First-principles data

[transition-state theory on r2SCAN+rVV10 (no better than guessing on published processes)] clean Co(0001) surface versus an a-SiO2 surface with 4.1 OH groups per nm², initial uptake of HfCl4 after the inhibitor aniline (100 Pa; a full layer wherever it stays), precursor pressure at the surface 10 Pa (remark: this method missed its lab check on sticking probabilities; first steps on ideal surfaces, not a film's selectivity; one patch of a glass that a learned potential made; the limits are for a further step that takes 1 s or no time; the slab has a lower form; this approach missed its lab check on selectivity; uptake on Co(0001) may be too high): minimum log10 ratio of the uptake rate on Co(0001) to that on SiO2 at 350 °C = -2.1, upper limit of log10(R_Co(0001)/R_SiO2) for uptake at 350 °C = 0.0